DFT results

Pd in place of one Ru atom 4.3 Å below the Al-terminated RuAl(100) surface; rev-vdW-DF2; vertical position of Pd above the clean surface's outermost atoms: -4.29 angstrom; off-center displacement of Pd: 0.01 angstrom; distance from the palladium atom to its nearest aluminum neighbor: 2.64 angstrom; distance from the palladium atom to its nearest ruthenium neighbor: 2.97 angstrom; QTAIM charge of Pd: -1.50 e; maximum host-atom displacement: 0.06 angstrom